First-principles data

| crystal | space group | method | result |
|---|---|---|---|
| Cs2CuMnSe4 | Fddd | r2SCAN+rVV10 | local magnetic moment on Cu -0.18 μ_B; local magnetic moment on Mn 2.60 μ_B; local magnetic moment on Se -0.09 μ_B |
| BiEuSr$_2$O$_6$ | R-3 | r²SCAN | local magnetic moment on Eu 5.92 μ_B |
| CrMg$_6$O$_8$ | Fm-3m | r2SCAN+U | local magnetic moment on Cr 1.69 μ_B |
| Fe$_4$Ge | I4/m | r²SCAN | local magnetic moment on Fe 2.70 μ_B; local magnetic moment on Ge -0.10 μ_B |
| MnCrV$_2$ | P4/mmm | r²SCAN | local magnetic moment on V -1.42 μ_B; local magnetic moment on Cr 1.77 μ_B; local magnetic moment on Mn 2.17 μ_B |
| Na3PuS4 | P2/c | r²SCAN | local magnetic moment on Pu 3.54 μ_B |
| PuCdRbS$_3$ | P2$_1$/m | r2SCAN+rVV10 | local magnetic moment on Pu 4.70 μ_B |
| NpInNaBr$_6$ | P-31c | r2SCAN+rVV10 | local magnetic moment on Np 3.01 μ_B; local magnetic moment on Br -0.03 μ_B |
| Zr$_2$NaF$_8$ | C2/m | r²SCAN | local magnetic moment on Zr 0.24 μ_B |
| Pd$_5$MnP | P4/mmm | r²SCAN | local magnetic moment on Mn 4.26 μ_B |
| KYVCl6 | P-31c | r2SCAN+U+rVV10 | local magnetic moment on V 2.50 μ_B |
| Ni5Rh4Cu | C2/m | r²SCAN | local magnetic moment on Cu 0.11 μ_B |
| ULiCl$_6$ | C2 | r2SCAN+rVV10 | local magnetic moment on U 1.09 μ_B |
| CoSr$_2$O$_4$ | Cmce | r2SCAN+U | local magnetic moment on Co 2.34 μ_B |
| MgCoMnF6 | P-31c | r2SCAN+U | local magnetic moment on Co -2.64 μ_B; local magnetic moment on Mn 4.31 μ_B |
| Sn$_4$VHf | I4/mcm | r²SCAN | local magnetic moment on Hf -0.24 μ_B; local magnetic moment on V 1.38 μ_B |
| Cd$_2$K$_2$F$_7$ | Cmmm | r²SCAN | local magnetic moment on Cd 0.07 μ_B |
| Pt$_6$PdIr | P4/mmm | r²SCAN | local magnetic moment on Ir 0.61 μ_B; local magnetic moment on Pd 0.19 μ_B |
| CoFeTi$_2$Sb$_2$ | R3m | r²SCAN | local magnetic moment on Fe 1.85 μ_B; local magnetic moment on Co 0.05 μ_B |
| Fe$_2$CoSr$_3$O$_9$ | C2/m | r2SCAN+U | local magnetic moment on Co 2.54 μ_B; local magnetic moment on Fe 3.37 μ_B |
| RuZrCaO$_6$ | P-31c | r²SCAN | local magnetic moment on Ru 1.13 μ_B; local magnetic moment on O 0.06 μ_B |
| AmCs$_2$Br$_5$ | Pnma | r2SCAN+rVV10 | local magnetic moment on Am 5.82 μ_B |
| Ni$_5$Fe | Amm2 | r²SCAN | local magnetic moment on Fe 3.04 μ_B |
| K3Y2PuSe6 | C2/m | r2SCAN+rVV10 | local magnetic moment on Pu 4.82 μ_B |
| CuCeRb$_2$F$_8$ | P-1 | r2SCAN+U | local magnetic moment on Cu 0.78 μ_B |
| Ti$_2$MnNa$_2$Te$_6$ | C2/m | r2SCAN+rVV10 | local magnetic moment on Mn 4.27 μ_B; local magnetic moment on Ti 0.34 μ_B |
| C$_8$H$_{12}$CuN$_6$O$_6$ | P-1 | r2SCAN+rVV10 | local magnetic moment on Cu 0.62 μ_B |
| AmOAt | P4/nmm | r2SCAN+rVV10 | local magnetic moment on Am 5.44 μ_B; local magnetic moment on O -0.08 μ_B; local magnetic moment on At -0.03 μ_B |
| Sn$_2$TiCsCl$_8$ | P-1 | r2SCAN+U+rVV10 | local magnetic moment on Ti 0.81 μ_B |
| CrFe$_2$Cl$_8$ | Cm | r2SCAN+U+rVV10 | local magnetic moment on Cr -2.73 μ_B |
| VAg$_3$NaSe$_4$ | P-43m | r2SCAN+rVV10 | local magnetic moment on V 1.22 μ_B; local magnetic moment on Se -0.05 μ_B |
| RhBa$_6$S$_2$I$_3$ | C2/m | r2SCAN+rVV10 | local magnetic moment on Rh -0.09 μ_B |